DFT results

| compound | space group | system | method | remark | result | experiment |
|---|---|---|---|---|---|---|
| Pb3O4 | Pbam | - | HSE | - | computed largest energy gap near the Fermi level 2.040 eV; computed HOMO-LUMO gap 2.040 eV | Pb3O4 (red lead, P42/mbc): band gap = 2.14 eV |
| half-Heusler BiNiGd | - | Ni_Bi×, 24-atom cell, chemical potentials of the pure elements | GGA-PBEsol | - | formation enthalpy 3.38 eV | - |
| In4Se3S | Pm | freestanding sheet, 2-layer | HSE06+D3 | doubtful | electron affinity (EA) 4.37 eV | - |
| (110)-oriented MnBaAs2O8 surface | C2/m | thickness t = 8.9 Å | r2SCAN+rVV10 | not the ground state | γ_surf 1.13 J m-2 | - |
| wolframite-type ScTaO4 | P2/c | Ag substituting for Sc, 25% Ag | PBEsol+SOC | - | cell spin magnetic moment 1.984 Bohr magnetons; maximum site-projected spin moment 0.721 Bohr magnetons; largest orbital moment magnitude on any atom 0.115 Bohr magnetons | - |
| Al3InB2P6 | P1 | V_P× (site 1 of 6), 24-atom cell, chemical potentials of the pure elements | HSE | doubtful: it includes the strain energy of another functional's geometry | formation enthalpy 4.04 eV | - |
| AuRhFe2 | I4/mmm | - | r²SCAN | - | density of states within about 0.2 eV of the Fermi energy 0.573 states/eV per atom; average Fermi velocity 4.575 10⁵ m/s; spin polarization near EF -56.65 %; maximum site-projected spin moment 3.205 Bohr magnetons | - |
| (101)-oriented VNb4Ge3 surface | I4/mcm | thickness t = 11.2 Å | HSE12s | - | computed energy gap 0.00 eV | - |
| In2BaO4 | I41/amd | P_O, 1 of 16 replaced | GGA-PBEsol | - | substitution energy 4.72 eV | - |
| Ga3AlP3Sb | Amm2 | - | HSE | - | computed largest energy gap near the Fermi level 0.846 eV; computed HOMO-LUMO gap 0.846 eV | - |
| Zr2NbRh | P4/mmm | (110) surface, 4.7 Å film | HSE | - | density of states within about 0.2 eV of the Fermi energy 0.846 states/eV per atom | - |
| Hf6P3SeS5 | Cm | - | PET-OMat-S (machine-learned potential) | doubtful: it includes the strain energy of another functional's geometry | ΔHf -1.44 eV atom⁻¹ | - |